SCAN+rVV10 predicts that BeZnS2 (beryllium zinc sulfide) (space group #33) (remark: doubtful) has a mean electron effective mass of 0.46 electron masses.
r²SCAN gives the point defect O_N (6-fold site) in strontium mononitride (SrN) (space group #12) (site fraction 1/16) a substitution energy of -4.55 eV.